hexagonal Sc2GaAlO6 (space group #187), under biaxial strain of -3% in the (0001) plane, other dimensions fixed; GGA-PBEsol; hole effective mass mh* harmonically averaged over directions 1.134 m0